B4PAsSb2 [R3m, no. 160] by HSE06 → calculated maximum bandgap in the neighbourhood of the Fermi energy 1.127 eV, calculated energy of the lowest unoccupied state relative to the highest occupied state 1.127 eV
strontium hafnium vanadium oxide SrHfV2O8 [C2/m, no. 12], substitutional S on the O site (S(O)) (site 2 of 3), substituted fraction x = 1/32 by r²SCAN+rVV10 → calculated maximum bandgap in the neighbourhood of the Fermi energy 2.948 eV, calculated energy of the lowest unoccupied state relative to the highest occupied state 2.948 eV
SiSn [F-43m] by HSE06 → calculated maximum bandgap in the neighbourhood of the Fermi energy 1.085 eV, calculated energy of the lowest unoccupied state relative to the highest occupied state 1.085 eV
Sr3Hf3HO8 [I4/mcm, no. 140], pair in the middle configuration by HSE06 (remark: doubtful: the cell's symmetry or starting geometry may have kept it from a lower structure) → calculated maximum bandgap in the neighbourhood of the Fermi energy 4.608 eV, calculated energy of the lowest unoccupied state relative to the highest occupied state 0.000 eV
ordered Mg0.5Zn0.5Se0.25Te0.75 [P1, no. 1] by PBEsol → calculated maximum bandgap in the neighbourhood of the Fermi energy 0.754 eV, calculated energy of the lowest unoccupied state relative to the highest occupied state 0.754 eV
lead tin sulfide PbSn3S4 [Pm, no. 6] by rVV10 → calculated maximum bandgap in the neighbourhood of the Fermi energy 0.686 eV, calculated energy of the lowest unoccupied state relative to the highest occupied state 0.686 eV
intermetallic TiMnRhSn [F-43m, no. 216], neutral Sn-site vacancy (V(Sn)), supercell of 32 atoms by CAM-B3LYP → calculated maximum bandgap in the neighbourhood of the Fermi energy 2.210 eV, calculated energy of the lowest unoccupied state relative to the highest occupied state 2.210 eV, net spin magnetic moment per cell 14 μB, largest on-site spin moment 3.919 μB
sodium scandium silver chloride NaScAg2Cl6 [R3, no. 146] by PBEsol → calculated maximum bandgap in the neighbourhood of the Fermi energy 2.507 eV, calculated energy of the lowest unoccupied state relative to the highest occupied state 2.507 eV
CdB2GeO6 [R-3, no. 148], substitutional Bi on the Cd site (Bi(Cd)), substituted fraction x = 1/4 by HSE06 (remark: doubtful: the k-mesh, or the interpolation on it, may be too coarse) → calculated maximum bandgap in the neighbourhood of the Fermi energy 4.957 eV
magnesium zinc sulfide MgZn2S3 [P6_3mc, no. 186] by PBEsol+D3(BJ) → calculated maximum bandgap in the neighbourhood of the Fermi energy 2.472 eV, calculated energy of the lowest unoccupied state relative to the highest occupied state 2.472 eV
Ba2P7Br [P2_1/m, no. 11] by PBEsol → calculated maximum bandgap in the neighbourhood of the Fermi energy 1.319 eV, calculated energy of the lowest unoccupied state relative to the highest occupied state 1.319 eV
KTcO3 [P21/m], neutral O vacancy (4-fold site), 30-atom cell by HISS+SOC → calculated maximum bandgap in the neighbourhood of the Fermi energy 3.217 eV, calculated energy of the lowest unoccupied state relative to the highest occupied state 3.217 eV